Simulation summary

With PBEsol ΔSCF on r²SCAN+rVV10 geometries, we obtain for an O atom (in Cl2MoO2; bonded to Mo, and to Si of the surface) of reacted MoO2Cl2 (turned into BrCl2MoO2 (with Br from the slab, on Si)) on Br-covered Si(100)-p(2×1) with all dimers doubly occupied (one Br per dimer Si) (coverage = 0.85/nm2) (remark: its lab check passed, but had no case like this; other products may be lower; less sure, as electrons probably drifted into a level that the hole pulls down) a core-level O 1s binding energy (from the vacuum level of the adsorbate-free surface, calibrated to one measured line) of 536.29 eV. With HSE06 on r²SCAN geometries, we obtain for an H atom (of a hydroxyl; nearest O at 0.986 and 2.37 Å; its O has In at 2.09 Å (which has 6 O), In at 2.32 Å (6 O), In at 2.39 Å (7 O)) at interstitial H (charge -1; as a hydroxyl; nearest metals In at 2.1 Å, In at 2.4 Å, In at 2.4 Å, In at 2.7 Å and In at 2.8 Å) in indium gallium oxide (amorphous, 2 In per 1 Ga) (remark: such values missed their lab check, which had only other elements; a learned potential made the glass; the structure isn't a minimum in HSE06; it may ionize in a larger cell; metals trap two of the electrons, and in HSE06 such forms are almost never as stable as charge +1) a quadrupole coupling C_Q of ²H of 0.239 MHz and a field-gradient asymmetry η of 0.08. With PBEsol on HSE06 geometries, we obtain for interstitial H (charge +1; 8.2 Å into the Si0.75Ge0.25 from the interface; nearest its centre are H at 0.0 Å, Si at 1.6 Å and Si at 1.6 Å) in a stack of coherently strained Si on Si0.75Ge0.25(001) (remark: atoms' shifts narrowly missed their lab check; one small model of the interface) an initial-state Si 2p binding-energy shift caused by the defect (mean over 2 atoms 1.6 Å from the defect's centre) of 0.84 eV, an initial-state Ge 2p binding-energy shift caused by the defect (one atom 3.0 Å from the defect's centre) of 0.32 eV, an initial-state Si 2p binding-energy shift caused by the defect (one atom 3.0 Å from the defect's centre) of 0.30 eV, an initial-state Si 2p binding-energy shift caused by the defect (mean over 4 atoms 3.1 Å from the defect's centre) of 0.31 eV, an initial-state Ge 2p binding-energy shift caused by the defect (one atom 3.9 Å from the defect's centre) of 0.24 eV and an initial-state Si 2p binding-energy shift caused by the defect (mean over 4 atoms 4.0 Å from the defect's centre) of 0.26 eV. Calculations on the band of the skeletal bend at CH bonded to two C and three Mo (the 3rd highest in wavenumber of 5 such; one mode per cell) at the reacting site after the step Pt(MeCp)Me3 → Pt(MeCp)Me2* + Me* on bare Mo(110) (1.1 nm² cell) with DFT (PBEsol) (remark: not checked against measurements; other bonds also changed, which the equation doesn't show; the product may have lower forms) yield an infrared intensity (per cell, field normal to the surface) of 0.4 km/mol. With DFT (r2SCAN), we obtain for a defect pair of a Zr substitutional on Si and a Ga substitutional on Si in quartz (silicon dioxide) (space group P3221) (M_tot = 1 μ_B at q = 0, M_tot = 0 μ_B at q = -1) (remark: the pair isn't bound at some charges; from an extrapolated curve; such values missed their lab check) a relaxation energy (charge 0, from the geometry of charge -1) of 0.75 eV and a Huang Rhys factor (charge 0, from the geometry of charge -1) of 23. With r²SCAN-D4//ωB97X-D3(BJ), we obtain for gaseous Zr(NCO)(OMe)3 (name: (isocyanato)trimethoxozirconium) (remark: not checked against measurements; this method's vertical and adiabatic electronic energies are in an impossible order, so at least one is poor) a vertical ionization energy of 9.02 eV and an adiabatic ionization energy of 9.10 eV. With ωB97X-D3(BJ), we obtain for the transition state of the gas-phase oxidative addition Rh(CH2CHCH2)(CO)2 + CH3OH → RhH(CH2CHCH2)(CH3O)(CO)2 (singlet path) a magnitude of the imaginary frequency of 1124 cm-1 and a total Hirshfeld charge on the first reactant's atoms of 0.23 e. Calculations on vacancy diffusion on the O sublattice along the (100) twin boundary of monoclinic HfO2 (q = 0 e) with DFT (r2SCAN) (remark: this method missed its lab check) yield a migration barrier (along [010]) of 2.61 eV. Calculations on Si on N's site next to interstitial H in β-Si3N4 (space group P63/m) (on the N site with 3 Si neighbours at a mean 1.74 Å, net spin 1 μB at charge -1 and 0 μB at charge -2, in a metastable form at charge -2) with hybrid DFT (HSE06) (remark: one charge is never the lowest (negative U); the pair isn't bound at some charges) yield a transition level above valence band (-1/-2) of 4.38 eV and a transition level below conduction band (-1/-2) of 1.38 eV. With DFT (LDA), we obtain for ZrO2 in the monoclinic P21/c phase, anion-codoped with N (3.12% of anion sites) and Cl (3.12% of anion sites) (no applied stress or strain, modeled with a Zr32O60N2Cl2 cell) (remark: not checked against measurements) a mean optical permittivity of 5.49. Calculations on wurtzite Al0.75Sc0.25N co-doped with Mg (2.08% of cation sites) and Si (2.08% of cation sites) (no applied stress, one quasirandom Al34Sc12SiMgN48 supercell, single-domain homogeneous reversal by way of the h-BN-type structure) with DFT (LDA) (remark: the same calculation in r2SCAN+rVV10 missed its lab check; real films switch at far lower fields) yield an intrinsic coercive field from the path's steepest slope (forward) of 13.3 MV/cm and an intrinsic coercive field from the path's steepest slope (backward) of 12.6 MV/cm. Calculations on thermally activated atomic layer deposition of Ru on the (10-11) face of ruthenium from bis(ethylcyclopentadienyl)ruthenium(II), followed by O2 and then H2 (doses: 10 Pa for 2 s then 100 Pa for 10 s then 100 Pa for 10 s, with 5 s purges) with a mean-field microkinetic model on optB88-vdW//rev-vdW-DF2 (worse than guessing on published processes) (remark: this model missed its lab check; the model has no sink for the precursor's carbon, so any that stays limits growth; no sign that the precursor is stable; saturation is unsure, as dense layers rebuild the surface) yield a highest temperature of the ALD window (scanned from 50 to 400 °C) of 400 °C.